O vacancy with added F near the amorphous HfO₂/amorphous Al₂O₃ interface, 0.9 Å into the amorphous HfO2 from interface 1 by HSE06 (remark: one site in one model; shallow levels aren't counted) -> stable charge q between the valence and conduction band edges of a-HfO₂ 1 e